Computed values

Within HSE06, RbMgAs (space group P4/nmm, No. 129) is found to have a lattice parameter along the a axis of 4.602 Å, a unit cell dimension c of 8.161 Å, a calculated density of 3.549 g/cm^3, a mean distance to the closest neighbouring atom of 3.001 Å and a mean nearest-neighbour (NN) distance of arsenic for a coordination number of 4 of 2.725 Å. Within r2SCAN, PtPdSi4 (space group R-3m, No. 166) is found to have a density of electronic states g(E) within roughly 0.2 eV on either side of the Fermi level of 0.293 states/eV per atom. Sc4Pd2AgIn (space group C2/m) was studied in HSE06, where its theoretical bandgap energy equals 0.00 eV. A neutral O vacancy (site 4 of 6) in SrLaFeSnO6 (space group Pc) (40-atom cell) was studied in HISS (remark: not the ground state), where its theoretical maximum bandgap in the neighbourhood of the Fermi energy equals 2.392 eV, its theoretical E_LUMO − E_HOMO equals 2.392 eV, its net μ_spin per cell equals 20 μ_B and its largest atomic spin magnetic moment equals 4.210 μ_B. Within vdW-DF-cx, hafnium substituting for calcium (next to 12 Al, 3 Ba and 1 Ca) in ordered Ba0.25Ca0.75Al2 (space group P3m1, No. 156) (site fraction 1/9) is found to have a density of electronic states g(E) within roughly 0.4 eV on either side of the Fermi level of 0.501 states/eV per atom. ordered Ga0.5Al1.5NSb (space group Cmm2, No. 35) was studied in PBEsol, where its lattice parameter along the a axis equals 6.252 Å, its cell parameter along the b axis equals 8.304 Å, its unit cell dimension c equals 5.772 Å, its calculated density equals 4.679 g/cm^3, its mean distance to the closest neighbouring atom equals 2.157 Å and its mean nearest-neighbour (NN) distance of antimony for a coordination number of 5 equals 2.823 Å. AlSb (010) (space group Cm, No. 8) (6.4 Å thick layer) was studied in r2SCAN (remark: doubtful: it includes the strain energy of another functional's geometry), where its surface energy per unit area equals 0.31 J/m^2. Within PBEsol, Sr2VN3 (001) (space group C2/c, No. 15) (18.3 Å thick layer) is found to have a CBM depth below vacuum of 2.43 eV.